{"compound": "Pt2PdMg4", "space_group": "R-3m", "method": "HISS", "lowest optical phonon at the zone centre (negative if imaginary) [cm⁻¹]": 67.77}